First-principles data

cubic titanium nitride TiN [No. 225], decohesion at a (100) layer of interstitial hydrogen atoms, areal density of H 2.79 per nm² (1 every 4 planar primitive cells), neutral cell, cut across a 2.12 Å interlayer gap, mixed Ti/N termination on each face by PBEsol on rescaled r²SCAN geometries (remark: not checked against measurements) => change in rigid work of separation per H atom relative to the pure crystal -0.85 eV, maximum traction under rigid separation (estimated at the r2SCAN peak-traction opening) 29.4 GPa, relative shift of the maximum traction from the pure-crystal value, estimated at the opening of maximum traction in r2SCAN -12.3 %